Compound  Symmetry  System  Functional  Remark  Result
TiNbN  P4/nmm  -  HSE06  -  DOS near EF (about ±0.2 eV) 0.319 states/eV per atom; G_VRH 102.1 GPa; Hill-averaged Young's modulus 268.5 GPa; C11 412.8 GPa; C12 175.9 GPa; C13 148.2 GPa
delafossite PdCoO2  -  -  rev-vdW-DF2  -  DOS near EF (about ±0.2 eV) 0.180 states/eV per atom; mean Fermi velocity ⟨vF⟩ 4.844 10⁵ m/s
Nb2Ti2BiSb  I4mm, No. 107  on the lattice of Zr2Ti2BiSb  r2SCAN  -  DOS near EF (about ±0.2 eV) 0.820 states/eV per atom; C11 80.78 GPa; C12 33.81 GPa; C13 144.0 GPa; C33 18.28 GPa; C44 -20.54 GPa
Pd2CuGa  P4/mmm, No. 123  -0.8% biaxial strain in the (001) plane  PBEsol  -  DOS near EF (about ±0.2 eV) 0.185 states/eV per atom; mean Fermi velocity ⟨vF⟩ 6.042 10⁵ m/s; E_strain 1.089 meV atom⁻¹; mean biaxial stress (tension positive) -1.476 GPa
PbInAsSe  R3m, No. 160  on the lattice of CdInAsSe  LAK  -  DOS near EF (about ±0.2 eV) 0.099 states/eV per atom
TaW3Cu2  Cmmm, No. 65  -1.5% uniaxial strain along [010]  MVS  -  DOS near EF (about ±0.2 eV) 0.656 states/eV per atom
V6NiSi  Pm-3, No. 200  -  PBEsol  -  DOS near EF (about ±0.2 eV) 1.701 states/eV per atom; DOS spin polarization near EF 5.62 %; maximum atom-resolved spin moment 0.128 μ_B
LiMgAl4  F-43m, No. 216  -  HSE06  doubtful  DOS near EF (about ±0.2 eV) 0.462 states/eV per atom
LaYZn2Ga2  P-3m1  -  rSCAN  -  DOS near EF (about ±0.2 eV) 0.455 states/eV per atom
Mo4IrRhNi2  P4/mmm, No. 123  -  PBEsol  -  DOS near EF (about ±0.2 eV) 0.902 states/eV per atom; G_VRH 124.0 GPa; Hill-averaged Young's modulus 325.3 GPa; C11 368.0 GPa; C12 262.6 GPa; C13 227.3 GPa
PbHg2Te3  P-3m1, No. 164  at 3 GPa  PBEsol+D3(BJ)  -  DOS near EF (about ±0.2 eV) 0.318 states/eV per atom
Ti3C  Cmcm, No. 63  -  r2SCAN  -  DOS near EF (about ±0.2 eV) 0.831 states/eV per atom